DFT results

We ran r2SCAN meta-GGA on orthorhombic Y$_{2}$MnNiAl$_{4}$ (space group Amm2) and found that its largest sphere-integrated spin magnetic moment is 3.34 μB.

When hexagonal Zr$_{2}$FeGa$_{3}$ (space group P6$_{3}$/mmc) is calculated with r2SCAN meta-GGA, the largest sphere-integrated spin magnetic moment is 2.71 μB and the energy of the lowest competing magnetic order relative to the lowest altermagnetic order is -38 meV per magnetic atom.